Q: What does r2SCAN give for HfZr$_2$N$_3$ in Immm?
A: The distance from N to its farthest first-shell neighbor is 2.313 angstrom.

Q: What does GFN1-xTB (tight binding) give for rock-salt indium mononitride?
A: The longitudinal acoustic velocity (polycrystalline average) is 5.472 km s⁻¹, the isotropic aggregate V$_S$ is 3.129 km s⁻¹ and the θ$_D$ from elastic constants is 426.0 K.
Measurements on InN (wurtzite, P63mc) find a Debye temperature of 660 K (calorimetric, calorimetry).

Q: What does PET-OMat-S (machine-learned potential) give for WMoO$_6$ in Pmma?
A: The lowest zone-center optical phonon frequency (negative if imaginary) is -280.5 1/cm.

Q: What does PBE give for Ta$_5$NbV$_2$C$_8$ in P2/m (+1% uniaxial deformation along [100])?
A: The atomic volume is 10.8 A^3/atom.

Task: estimate the PBEsol result for MgZnSe$_2$ in P3m1.
Answer: calculated density 4.237 g/cm3, average nearest-neighbour interatomic distance 2.475 angstrom, lattice constant a 4.086 angstrom, lattice parameter c 6.712 angstrom and Mg-site bond length averaged over the 4 nearest neighbours 2.542 angstrom

Task: estimate the PBE+D3(BJ) result for ScSb3SeTe5 in Pm.
Answer: formation energy from the elements -0.43 eV per atom

Q: What does PBE+D3 give for β-trisilicon tetranitride in P6$_3$/m (4 GPa, relaxed from the P63 structure)?
A: The H − H(I$\bar{4}$3d) is -53.25 meV per atom.

Task: estimate the r2SCAN+D3(BJ) result for WMo$_3$S$_8$ in Pmm2 (+1.5% biaxial strain parallel to (010), zero out-of-plane strain).
Answer: harmonic mean of the directional hole effective masses 0.671 m_0, strain energy 6.998 meV per atom and avg. in-plane stress (+ = tension) 4.269 GPa

Task: estimate the PBE result for NaBaZrBiO6 in F-43m (-1.2% biaxial strain in the (001) plane) (remark: doubtful).
Answer: calculated smallest valence-to-conduction band gap at the same k-point 1.484 eV

Task: estimate the PBE result for CrGa3Al2 in R-3c.
Answer: lattice constant a 4.979 angstrom and lattice parameter c 25.35 angstrom

Q: What does SevenNet-0 (machine-learned potential) give for TiTaNbO$_6$ in C2/m?
A: The atomic volume is 11.8 A^3/atom.

Task: estimate the PBE+D3(BJ) result for MgZnO2 in P3m1 (+3% biaxial strain in the (0001) plane).
Answer: atomic volume 12.2 A^3/atom